{"compound": "Th₃Na", "space_group": "Pm3̄m, #221", "method": "PET-MAD-S 1.6 (machine-learned potential)", "mixing enthalpy (reference states: Th and Na, both in space group Fm3̄m) [meV per atom]": 265.9}